Simulation summary

- K2PuSnS4 [P2/m]: r2SCAN+rVV10 distance to the next valence band of its spin 0.06 eV
- Sr2CuNpO6 [C2/m, monoclinic]: DFT (r2SCAN) distance to the next valence band of its spin 0.28 eV
- LiMn(SO4)(OH) [P21/c, monoclinic]: r2SCAN+U distance to the next valence band of its spin 0.13 eV
- Rb2Mn3O4 [C2/c]: r2SCAN+U distance to the next valence band of its spin 0.00 eV
- Tl2SrPuSe4 [P2/m]: r2SCAN+rVV10 distance to the next valence band of its spin 0.26 eV
- Ag2MnSnBr6 [R-3, rhombohedral]: r2SCAN+U+rVV10 distance to the next valence band of its spin 0.01 eV
- CeB2O4F [Pbca]: r2SCAN+U distance to the next valence band of its spin 0.00 eV, distance to the valence top of the other spin 2.95 eV
- NaNb3Cl8 [R-3m, rhombohedral]: DFT (r2SCAN) distance to the next valence band of its spin 0.04 eV
- Ba3CuTa2O9 [C2/m, monoclinic]: DFT (r2SCAN) distance to the next valence band of its spin 0.48 eV
- Rb2Hg2CrBr4 [I4/mmm, tetragonal]: r2SCAN+rVV10 distance to the next valence band of its spin 0.39 eV
- Mg2Mn3O7 [P-1, triclinic]: r2SCAN+U distance to the next valence band of its spin 0.09 eV
- Ni2Al2Se5 [P-3m1, trigonal]: r2SCAN+rVV10 distance to the next valence band of its spin 0.00 eV
- C14H20CoSi2 [P21, monoclinic]: r2SCAN+rVV10 distance to the next valence band of its spin 0.00 eV, distance to the valence top of the other spin 1.41 eV
- Co2HAsO6 [P1, triclinic]: r2SCAN+U distance to the next valence band of its spin 0.06 eV
- BaMn8O16 [P2/c, monoclinic]: r2SCAN+U distance to the next valence band of its spin 0.00 eV
- MgZn2Ti3O8 [C2/m]: r2SCAN+U distance to the next valence band of its spin 0.00 eV
- LiTlReBr6 [P-31c]: r2SCAN+rVV10 distance to the next valence band of its spin 0.00 eV
- CaCoN [P4/mmm, tetragonal]: DFT (r2SCAN) distance to the next valence band of its spin 0.32 eV
- Cs4Fe2S5 [P-1]: r2SCAN+rVV10 distance to the next valence band of its spin 0.14 eV
- Cu2Mg3(AsO4)3 [C2/c, monoclinic]: DFT (r2SCAN) distance to the next valence band of its spin 0.39 eV
- BaCuTeO6 [P312]: DFT (r2SCAN) distance to the next valence band of its spin 0.50 eV
- Ca2SnIrO6 [P21/c]: DFT (r2SCAN) distance to the next valence band of its spin 0.00 eV
- Na2Ni2PtO6 [C2/m, monoclinic]: r2SCAN+U distance to the next valence band of its spin 0.21 eV
- Mn2GeO4 [Pnma, orthorhombic]: r2SCAN+U distance to the next valence band of its spin 0.00 eV
- RaNi2(AsO4)2 [R-3, rhombohedral]: r2SCAN+U distance to the next valence band of its spin 0.03 eV
- NiSb2F8 [C2/c, monoclinic]: r2SCAN+U distance to the next valence band of its spin 0.00 eV
- C6H4Cl2CuN2 [P21/c, monoclinic]: r2SCAN+rVV10 distance to the next valence band of its spin 0.00 eV
- Rb2NpSnSe4 [P2/m, monoclinic]: r2SCAN+rVV10 distance to the next valence band of its spin 0.40 eV
- RbIrF5 [C2/c, monoclinic]: DFT (r2SCAN) distance to the next valence band of its spin 0.00 eV
- Ba5Pu2O12 [P-1, triclinic]: DFT (r2SCAN) distance to the next valence band of its spin 0.01 eV
- K3La2CeSe6 [C2/m]: r2SCAN+rVV10 distance to the next valence band of its spin 1.56 eV, distance to the valence top of the other spin 1.53 eV
- La6Ti3S14 [P3]: DFT (r2SCAN) distance to the next valence band of its spin 0.00 eV